Formula	Theory	Remark	Rate per path of descending the step by exchange (25 °C) [s⁻¹]	Rate per path of descending the step by exchange (100 °C) [s⁻¹]	Rate per path of descending the step by exchange (250 °C) [s⁻¹]	Rate per path of descending the step by exchange (400 °C) [s⁻¹]
a single Co adatom at a close-packed step of fcc Co(100)	transition-state theory on RPBE	the same calculation in r2SCAN+rVV10 missed its lab check on barriers; the prefactor is assumed, and may be tenfold off	0.27	120	120000	5.4e+06